Computed values

DFT (PBEsol) predicts that Sr<sub>2</sub>SbSnP (P2<sub>1</sub>/m) has a ΔE<sub>f</sub> of -0.79 eV atom⁻¹. MACE-MPA-0 (machine-learned potential) gives Ag<sub>7</sub>In<sub>6</sub> (R-3m) a ΔE<sub>f</sub> of -0.01 eV atom⁻¹. r2SCAN+SOC gives AuIn (P6<sub>3</sub>/mmc) (remark: doubtful: it includes the strain energy of another functional's geometry) a ΔE<sub>f</sub> of -0.29 eV atom⁻¹. In experiments on AuIn (phase not stated), the formation enthalpy is -10.8 kcal/mol (298.15 K). DFT (PBEsol) gives Zr<sub>2</sub>Nb<sub>2</sub>Ru (R3m) a ΔE<sub>f</sub> of -0.15 eV atom⁻¹. r2SCAN meta-GGA predicts that BaAgSb (I4<sub>1</sub>md) has a ΔE<sub>f</sub> of -0.89 eV atom⁻¹. PET-OMat-S (machine-learned potential) gives ScRu<sub>2</sub>CP (Cmcm) a ΔE<sub>f</sub> of -0.61 eV atom⁻¹. r2SCAN meta-GGA gives Sc<sub>2</sub>ZnAl<sub>3</sub> (Pmm2) a ΔE<sub>f</sub> of -0.51 eV atom⁻¹. HSE06 hybrid DFT predicts that Mg2NiAl3 (P63/mmc) has a ΔE<sub>f</sub> of -0.26 eV atom⁻¹. DFT-LDA gives Ca2Ir2Al3 (C2/m) (remark: doubtful: it includes the strain energy of another functional's geometry) a ΔE<sub>f</sub> of -0.71 eV atom⁻¹. DFT-LDA predicts that SrCa<sub>3</sub>Pd<sub>4</sub>P<sub>4</sub> (Pmm2) (remark: doubtful: it includes the strain energy of another functional's geometry) has a ΔE<sub>f</sub> of -1.07 eV atom⁻¹. MACE-MPA-0 (machine-learned potential) gives CrRu<sub>2</sub> (C2/m) a ΔE<sub>f</sub> of 0.04 eV atom⁻¹. r2SCAN+rVV10 predicts that MnAsS4 (C2/m) has a ΔE<sub>f</sub> of -0.51 eV atom⁻¹. HSE06 hybrid DFT gives Sc<sub>2</sub>AlN<sub>3</sub> (C2/m) a ΔE<sub>f</sub> of -1.75 eV atom⁻¹. optB88-vdW gives Cs2SiH2F4 (C2/m) a ΔE<sub>f</sub> of -2.42 eV atom⁻¹. rMS-RPBEl predicts that Sc2AgGa2 (C2/m) (remark: doubtful: it includes the strain energy of another functional's geometry) has a ΔE<sub>f</sub> of -0.55 eV atom⁻¹. r2SCAN+rVV10 predicts that NiSnSb (Pmn2<sub>1</sub>) has a ΔE<sub>f</sub> of -0.17 eV atom⁻¹.